{"compound": "CaGa₂S₄", "space_group": "Fddd, #70", "system": "La_{Ca}, lattice site 8a (0.12 0.12 0.12), growth environment most favourable for its incorporation", "method": "r²SCAN with HSE06 band edges", "remark": "further charges may be stable", "formation energy with Fermi level in mid gap [eV]": -0.06}
{"compound": "LaSbS₂Br₂", "space_group": "P2₁/c, #14", "system": "Hᵢ, at the defect's most favorable μ limit", "method": "r²SCAN+rVV10 with HSE06 band edges", "formation energy with Fermi level in mid gap [eV]": 1.27}